Simulation summary

With SevenNet-0 (machine-learned potential), we obtain for Pt2MnGa [Fm-3m] a formation energy from the elements of -0.51 eV per atom.
With PBEsol, we obtain for LaBiFe2O6 [R32, No. 155] (under an applied pressure of 7.5 GPa) a V/N of 10.8 Å^3/atom.
With LDA, we obtain for K [R-3m, No. 166] a DOS within ~0.2 eV of E_F of 0.804 states/eV per atom.
Calculations on LaSiGeTaO8 [I-4m2, No. 119] (-0.75% isotropic strain within the (100) plane) with HSE06@PBE yield a theoretical band gap of 5.03 eV.
With HSE06@PBE, we obtain for ordered Cd0.5Zn0.5Cl2 [C2/m, No. 12] a theoretical band gap of 4.99 eV.
Calculations on Hf2Au [I4/mmm, No. 139] (+4.5% biaxial strain in (001), no Poisson relaxation) with revPBE yield a wavenumber of the lowest-lying optical phonon at the Brillouin zone centre (negative if imaginary) of 60.25 cm-1.
Calculations on t-ZrO2 (-3.6% isotropic strain within the (001) plane) with LDA yield a wavenumber of the lowest-lying optical phonon at the Brillouin zone centre (negative if imaginary) of 162.6 cm-1.
With PET-OMat-S (machine-learned potential), we obtain for FeCoPdNi [Pmmm] a formation energy from the elements of -0.03 eV per atom.
With PET-OMAD-S+D3(BJ) (machine-learned potential), we obtain for zinc-blende ZnS (+2% biaxial strain in (111), no Poisson relaxation) a wavenumber of the lowest-lying optical phonon at the Brillouin zone centre (negative if imaginary) of 271.4 cm-1.
Calculations on Au2CdMnCl6 [R3] with PBE yield a magnetic moment per atom of 0.50 μB/atom.
Calculations on GaAl2As3 [Imm2, No. 44] with PBEsol (remark: without LO-TO splitting) yield a highest Γ-point phonon frequency of 356 cm-1.
With PBE, we obtain for η-AuSn4 [Ccce] a formation energy from the elements of -0.07 eV per atom. As measured, AuSn4 (phase not stated) has a formation enthalpy of -9.25 kcal/mol (298.15 K).
Calculations on InFeNAs [P3m1, No. 156] with PBEsol yield a formation energy from the elements of 0.06 eV per atom.
With r2SCAN, we obtain for ordered Zr0.5Ti0.5NbSi2 [Pmm2, No. 25] a formation energy from the elements of -0.45 eV per atom.
Calculations on laitakarite (Bi4Se3) [R-3m] with SCAN (remark: doubtful: it includes the strain energy of another functional's geometry) yield a formation energy from the elements of -0.21 eV per atom.
With PBEsol, we obtain for ordered Ge0.75Si0.25O2 [R-3, No. 148] (-2% isotropic strain within the (10-10) plane) a strain energy E_s of 12.95 meV per atom and a mean in-plane stress σ_∥ (positive = tensile) of -12.60 GPa.
With PBEsol, we obtain for InAlS3 [R3c, No. 161] (+2% biaxial strain in (0001), no Poisson relaxation) an average nearest-neighbor distance ⟨d_NN⟩ of 2.459 Å, a shortest bond length from S to its first coordination sphere of 2.432 Å and a longest S–X distance (X = first-shell neighbor) of 2.702 Å.
Calculations on AuZr2 [I4/mmm, No. 139] with PBE yield a formation energy from the elements of -0.44 eV per atom.
Calculations on AlBP2 [P-6m2] (on the lattice of AlBAs2) with PBE+D3(BJ) yield a DOS within ~0.4 eV of E_F of 0.391 states/eV per atom.
With PW91, we obtain for Y2Ag5Al [R-3m] a DOS within ~0.2 eV of E_F of 0.579 states/eV per atom.
With PBE+D3(BJ), we obtain for TaVMo2O11 [R3m] a formation energy from the elements of -2.16 eV per atom.
With PBEsol, we obtain for alpha-LiAlO2 [R-3m, No. 166] (+1% isotropic strain within the (11-20) plane) a theoretical band gap of 6.00 eV.
With PBEsol, we obtain for ordered Ta1.5Nb1.5CN2 [Cm, No. 8] (under an applied pressure of 7.5 GPa) a longest Nb–X distance (X = first-shell neighbor) of 2.215 Å and a volume change of -2.072 %.
With PET-OMat-S+D3(BJ) (machine-learned potential), we obtain for ordered Zn0.5Hg0.5I2 [P-4m2, No. 115] (+1.2% isotropic strain within the (001) plane) (remark: without LO-TO splitting) a highest Γ-point phonon frequency of 191 cm-1.